Simulation summary

According to PBE+U, NaZnVF6 [P4_2nm] has a cell length a of 4.898 Å and a c-axis lattice parameter of 9.687 Å.